Computed values

r2SCAN+rVV10 run on Ir(111) (clean surface), surface Ir atom (bonded to 9 Ir, and to F of the adsorbate; 0.1 Å above the adsorbate-free surface's top heavy atom) beside adsorbed atomic F, adsorbed at a surface density of 0.98 × 10¹⁴ per cm² finished: lower end of the Ir–Ir bond-length range = 2.69 angstrom, longest Ir–Ir bond length = 2.74 angstrom, Ir–F bond length to the adsorbate = 1.94 angstrom